Simulation summary

(1 0 0)-oriented C11b Cr$_2$Al surface, 4.4-Å-thick slab
functional: DFT-PBEsol
remark: doubtful
surface formation energy: 3.3 J m⁻²

(0 0 1)-oriented Ta$_2$C surface (space group Fd$\bar{3}$m), 8.8-Å-thick slab
functional: DFT (LDA)
remark: doubtful: it includes the strain energy of another functional's geometry
surface formation energy: 2.7 J m⁻²

MnBi$_2$Te$_4$ (space group R$\bar{3}$m), neutral tellurium antisite on the manganese site, supercell of 28 atoms
functional: PBE+D3(BJ)
average nearest-neighbor outward relaxation at the defect site: 0.194 Å
maximum displacement of a host atom from its unrelaxed position: 0.198 Å

(1 0 0)-oriented GeZrO$_4$ surface (space group Cmmm), 9.9-Å-thick slab
functional: DFT-PBEsol
E$_{vac}$ − E$_{CBM}$: 7.0 eV

(1 1 0)-oriented zincblende Si$_{0.5}$Ge$_{0.5}$ surface, H-passivated thin film, t = 3.9 Å
functional: DFT-PBEsol
surface energy γ relative to the bulk crystal and gas-phase H$_2$: 0.246 J m⁻²

ZrV2 (space group I41/amd), under +2.4% of biaxial strain in the (001) plane
functional: WC
density of states N(E) averaged over approximately E$_F$ ± 0.4 eV: 1.831 states/eV per atom

SnPS$_3$ (space group Pc), aluminum atom occupying a tin lattice site (9-fold site), 25% Al doping
functional: optB86b-vdW
net μ$_{spin}$ per cell: 0.999 μ_B
maximum spin magnetic moment on a single atom: 0.243 μ_B

MoSi3C4 (space group P3m1)
functional: DFT-PBE
cell length a: 3.105 Å
lattice constant c: 10.63 Å
theoretical density: 4.271 g/cc
mean nearest-neighbour distance: 1.911 Å
closest atom–atom distance: 1.890 Å

ZnSiN2 (space group R-3m), (11-20) surface, 4.2 Å film
functional: DFT-PBEsol
E$_{vac}$ − E$_F$: 4.5 eV

(1 0 0)-oriented Bi$_2$NbVO$_8$ surface (space group I$\bar{4}$m2), 3.7-Å-thick slab
functional: DFT-r2SCAN
E$_{vac}$ − E$_{VBM}$: 7.6 eV

HfZrSi$_2$O$_8$ (space group I$\bar{4}$m2), neutral silicon monovacancy (site 2 of 2), supercell of 36 atoms
functional: DFT-PBE
net μ$_{spin}$ per cell: 4 μ_B

C (space group Fd-3m), (111) surface, 10.3 Å film, hydrogen-capped
functional: PBE0@PBE
E$_{vac}$ − E$_{VBM}$: 4.5 eV

ordered Sc$_{0.5}$Al$_{0.5}$N (space group R3m)
functional: DFT-r2SCAN
cell length a: 3.259 Å
lattice constant c: 16.25 Å

Al4 Ga1 In1 N12 Sc6 (space group P-1, no. 2)
functional: DFT-PBEsol
hole conductivity effective mass (directional harmonic mean): 0.575 m_e
mixing enthalpy with respect to C2/m Sc$_3$InAl$_2$N$_6$ and C2/m Sc$_3$GaAl$_2$N$_6$: 3.632 meV per atom

TiGeO$_4$ (space group Pmn2$_1$)
functional: DFT-PBEsol
theoretical band gap: 1.6 eV

GaAlPAs (space group Pmm2), neutral gallium antisite on the arsenic site, 32-atom supercell, elemental reference states
functional: DFT-PBEsol
formation energy: 2.6 eV

Pd, (001)-oriented film, ~10 Å thick
functional: DFT-PBEsol
cell length a: 2.738 Å
mean nearest-neighbour distance: 2.720 Å
thickness excluding van der Waals radii: 7.668 Å

(1 1 0)-oriented AlSb surface, 6.5-Å-thick slab
functional: DFT-HSE06
E$_{vac}$ − E$_{VBM}$: 5.3 eV
experimental value: ionisation energy = 5.22 eV (single crystal, (110) face, 2e+17 carriers per cm³, 300 K, p-type, photoemission threshold)

HfWO4 (space group P4/mmm), (101) surface, 5.7 Å film
functional: DFT-PBE
density of states N(E) averaged over approximately E$_F$ ± 0.2 eV: 0.638 states/eV per atom

ordered Ge$_{2.5}$Si$_{0.5}$N$_4$ (space group Pm), sulfur atom occupying a nitrogen lattice site (site 2 of 8), 1 out of 16
functional: DFT-PBEsol
cell length a: 8.153 Å
length of lattice vector b: 3.095 Å
lattice constant c: 8.134 Å
avg. dopant–NN distance (3 neighbors): 2.239 Å
volume change per atom: 5.395 %

Hf$_3$ZrN$_4$Cl$_4$ (space group Cm)
functional: PBE+D3(BJ)
E$_f$: -2.0 eV/atom

WMo5 (space group P2/m), (100) surface, 10.8 Å film
functional: PET-OMat-S (machine-learned potential)
surface formation energy: 3.0 J m⁻²

Si$_2$CGe (space group R3m), neutral germanium monovacancy (site 2 of 2), 32-atom supercell, elemental reference states
functional: DFT (LDA)
remark: doubtful: it includes the strain energy of another functional's geometry
formation energy: -0.3 eV

(0 0 1)-oriented alpha-cristobalite SiO$_2$ surface, 7.0-Å-thick slab
functional: DFT-r2SCAN
remark: doubtful: it includes the strain energy of another functional's geometry
surface formation energy: 2.2 J m⁻²
experimental value: SiO2 (amorphous): mean surface energy = 0.259 J/m² (296 K, surface in air, HF solution calorimetry)